First-principles data

## stannite-type Ag2ZnGeS4
HSE06 results
atomic volume: 21.7 Å³/atom

## CaPdAlSi2 [I-4m2, tetragonal], +2.4% equibiaxial strain in (100)
SevenNet-l3i5 (machine-learned potential) results
lowest Γ-point phonon frequency excluding acoustic modes (imaginary reported as negative): -43.81 1/cm

## RbHO [Cmc21, orthorhombic]
G0W0+BSE results
ground-state direct-exciton binding energy: 0.835 eV
refractive index at 589 nm including excitonic effects: 1.627

## Sr2GaO4 [I4/mmm]
r²SCAN results
atomic volume: 13.6 Å³/atom

## TiGeO4 [I-4m2, tetragonal]
r²SCAN results
lattice parameter a: 3.702 Å
cell length c: 9.611 Å
D_calc: 4.652 g/cc
mean nearest-neighbour (NN) spacing: 1.894 Å
shortest Ti–neighbor distance in the first coordination shell: 1.922 Å
first-shell Ti bond distance (max.): 2.008 Å

## Cs2SrCdCl6 [Fm-3m, cubic]
r2SCAN+D3(BJ) results
computed band-gap energy: 5.01 eV

## BaMg2Au2 [I4/mmm, tetragonal]
PET-OMat-S (machine-learned potential) results
modulus of rigidity (Hill average): 16.21 GPa
aggregate Young's modulus Y (VRH): 43.22 GPa
elastic constant C11: 58.74 GPa
elastic constant C12: 35.36 GPa
elastic constant C13: 34.93 GPa
elastic constant C33: 60.88 GPa

## MnZnSe2 [R-3m, rhombohedral]
PBEsol results
remark: not the ground state
atomic volume: 18.6 Å³/atom

## Pd2AgGa [I4/mmm, tetragonal]
r2SCAN-L results
enthalpy of formation: -0.37 eV/atom

## B2S2O9 [C2, monoclinic]
HSE06+D3(BJ) results
enthalpy of formation: -1.75 eV/atom

## ordered GaP0.4As0.4Sb0.2 [R3m, rhombohedral]
AM05 results
remark: doubtful: it includes the strain energy of another functional's geometry
enthalpy of formation: -0.28 eV/atom

## FrRbTiCl6 [F-43m, cubic]
r2SCAN+D3(BJ)-ATM results
atomic volume: 29.2 Å³/atom